DFT results

[AK13] Ag₃MnP₂O₈ in P1̄, neutral Mn on the P site, calculated in a cell of 42 atoms: net spin moment of the cell = 14 μB, largest spin moment on one atom = 3.890 μB